Simulation summary

Q: What does r²SCAN+rVV10 give for Na$_3$BP$_2$ [C2/c]?
A: The computed band-gap energy is 1.84 eV.

Task: estimate the HSE06 result for TeOF$_2$ [P2$_1$].
Answer: computed band-gap energy 5.53 eV

Q: What does HSE06 give for LiLuTeSe [R3m]?
A: The computed band-gap energy is 1.81 eV.

Task: estimate the r2SCAN result for Cu(OH)F [Pna2$_1$].
Answer: computed band-gap energy 1.13 eV

Task: estimate the r2SCAN result for PdCr$_2$O$_4$ [I4$_1$/amd].
Answer: computed band-gap energy 0.00 eV

Task: estimate the DD-r²SCANH with spin-orbit coupling result for Cs$_2$SnO$_2$Se [Cmcm].
Answer: computed band-gap energy 4.19 eV

Task: estimate the DD-r²SCANH with spin-orbit coupling result for Cs3TlMo2O8 [P-3m1].
Answer: computed band-gap energy 7.09 eV

Task: estimate the HSEsol result for TlAg$_3$S$_2$ [P-3m1].
Answer: computed band-gap energy 1.71 eV

Q: What does HSE06 give for Rb$_2$Na$_9$LiO$_6$ [P-4m2]?
A: The computed band-gap energy is 3.36 eV.

Q: What does r²SCAN+U give for MnF [I4/mmm]?
A: The computed band-gap energy is 0.47 eV.

Task: estimate the HSE06 result for La$_3$LuO$_4$Br$_4$ [P4mm].
Answer: computed band-gap energy 5.23 eV

Task: estimate the r²SCAN+U result for LiTi2O4 [C2/m].
Answer: computed band-gap energy 0.83 eV

Task: estimate the HSE06 result for LiCuHgBr$_4$ [I-4].
Answer: computed band-gap energy 2.20 eV

Task: estimate the r2SCAN result for MgAu$_2$Ga$_2$Sn [P4$_2$/nnm].
Answer: computed band-gap energy 0.00 eV

Q: What does DD-r²SCANH with spin-orbit coupling give for BaCuVSe$_4$ [I-4]?
A: The computed band-gap energy is 1.73 eV.

Task: estimate the r²SCAN+U result for Fe3VO6 [P-1].
Answer: computed band-gap energy 1.23 eV